DFT results

At the PBEsol ΔSCF on r²SCAN+rVV10 geometries level, a C atom (in C2H5; bonded to 3 H and C, and to Mo of the surface; one of 2 alike) of the adsorbed product of the step ZnEt* → Zn* + Et* (earlier: ZnEt2 dissociates at its bond to Et) on bare Mo(110) (coverage 0.89 per nm²) (remark: its lab check passed, but had no case like this; the product may have lower forms) shows a C 1s BE (vs. EF, one-point calibration to experiment) of 285.10 eV.
According to RPBE ΔSCF on r²SCAN+rVV10 geometries, a C atom (bonded to H, 2 C and Ir, and to Ir of the surface) of intact adsorbed (1,3-cyclohexadiene)(methylcyclopentadienyl)iridium on Ir(111)-(2×2) with 0.25 ML of O in fcc sites (at a coverage of 0.98/nm²) (remark: its lab check passed, but had no case like this) has a C 1s BE (vs. EF, one-point calibration to experiment) of 285.10 eV.